{"formula": "cubic ordered AlSb₀.₇₅As₀.₂₅", "sg": "P4̄3m, no. 215", "case": "vanadium dopant on an aluminum site, chemically ordered alloy, elemental reservoirs (Δμ_i = 0 for all species)", "xc": "hybrid DFT (HSE06)", "remark": "a hybrid suits this metal reservoir poorly; not checked against measurements", "formation energy with Fermi level in mid gap [eV]": 0.64, "most stable charge with Fermi level in mid gap [e]": 0.00, "formation energy with Fermi level at valence band top (charge 0) [eV]": 0.64, "formation energy with Fermi level at valence band top (charge -1) [eV]": 1.52}